Simulation summary

r²SCAN+rVV10 predicts that YBiO in P4/mmm (no spin) has an E_form of -2.44 eV atom⁻¹.
In experiments on Al2O3 (R-3c), the formation enthalpy is -1674 kJ/mol (Cr2O3 type, 298 K). r²SCAN+rVV10 predicts that α-Al₂O₃ has an E_form of -3.37 eV atom⁻¹.
Experiment gives Sn (grey, Fd-3m) a formation enthalpy of -2.1 kJ/mol, or -0.0218 eV/atom (relative to white Sn). r2SCAN predicts that hexagonal Sn in P6₁22 (no spin) has an E_form of 0.04 eV atom⁻¹.
r²SCAN+U predicts that perovskite TmVO₃ has an E_form of -3.34 eV atom⁻¹.
r²SCAN+rVV10 gives monoclinic OsSb₂O₇ in Cc an E_form of -1.36 eV atom⁻¹.
r2SCAN predicts that monoclinic ScNb₂N₃ in C2/m (no spin) has an E_form of -1.51 eV atom⁻¹.
r²SCAN+rVV10 gives monoclinic La₂ZnNiS₆ in P2₁/c an E_form of -1.51 eV atom⁻¹.
r²SCAN+rVV10 gives triclinic RhVS₄ in P1 an E_form of -0.78 eV atom⁻¹.
r²SCAN+U gives rhombohedral Cu₂FeRh₃O₇ in R3m an E_form of -1.03 eV atom⁻¹.
r2SCAN predicts that orthorhombic Ba₃Sc₂P₄ in Pnna has an E_form of -1.40 eV atom⁻¹.
r²SCAN+U gives monoclinic RuVO₄ in Cc an E_form of -1.84 eV atom⁻¹.
r2SCAN predicts that NbCoB in Pnma has an E_form of -0.52 eV atom⁻¹.
r2SCAN gives monoclinic ZrTiGe₂N₅ in P2₁/m an E_form of -0.91 eV atom⁻¹.
r²SCAN+rVV10 predicts that triclinic MoSbO₅ in P1 has an E_form of -1.83 eV atom⁻¹.
r2SCAN gives cubic Hf₃NbH₈ in Pm3̄m an E_form of -0.45 eV atom⁻¹.
r²SCAN+rVV10 predicts that tetragonal Cu₂Sn₂O₅ in P4₂ has an E_form of -1.32 eV atom⁻¹.
r2SCAN gives ErMo3 in P4/n an E_form of 0.10 eV atom⁻¹.
r2SCAN predicts that monoclinic Y₅B in P2/c has an E_form of -0.12 eV atom⁻¹.
r²SCAN+U gives Li2Cu2O3 in P-1 an E_form of -1.37 eV atom⁻¹.
r2SCAN predicts that tetragonal TaRh₆Sb in P4/mmm has an E_form of -0.47 eV atom⁻¹.
r2SCAN predicts that monoclinic Ba₃CaGeN₄ in P2₁/c has an E_form of -0.74 eV atom⁻¹.
r2SCAN gives trigonal ZrTi₂C in P3m1 an E_form of -0.53 eV atom⁻¹.
r2SCAN predicts that ZrNbO4 in P-1 has an E_form of -3.22 eV atom⁻¹.
r2SCAN predicts that BaNi2Pd3 in P6/mmm has an E_form of -0.20 eV atom⁻¹.
r²SCAN+rVV10 gives InMoO4(O2) in C2/c an E_form of -1.47 eV atom⁻¹.
r²SCAN+rVV10 gives TeF6 in Pnma an E_form of -2.22 eV atom⁻¹.
r2SCAN predicts that Ba2HfSe4 in Cmce (no spin) has an E_form of -2.04 eV atom⁻¹.
r2SCAN predicts that YAl4N5 in Cmmm has an E_form of -1.50 eV atom⁻¹.
r2SCAN gives TiTa7Fe4Ir6Sn8 in R3m an E_form of -0.42 eV atom⁻¹.
r²SCAN+U gives monoclinic HfV₂O₅ in C2/c an E_form of -2.97 eV atom⁻¹.
r²SCAN+rVV10 gives VMo3Se8 in P-6m2 an E_form of -0.78 eV atom⁻¹.
r2SCAN gives tetragonal MnNi₆Be₃Si₂ in P4/nmm an E_form of -0.47 eV atom⁻¹.